Q: What does DFT (r2SCAN) give for a chromium dopant on a manganese site in tetragonal SnMnLi2Se4 (I-4, #82) (1 in 4)?
A: The net magnetic moment of the simulation cell (spin only) is 1 Bohr magnetons and the largest on-site spin moment is 4.425 Bohr magnetons.